According to r²SCAN, N_O near the SiO₂/Si₃N₄ interface (5.2 Å into the amorphous SiO2 from interface 2, at a site bonded to 2 Si) (remark: one site in one model; one charge is only metastable; the same calculation in HSE06 missed its lab check) has a (+1/0) charge transition level above the VBM of amorphous Si₃N₄ of -1.85 eV.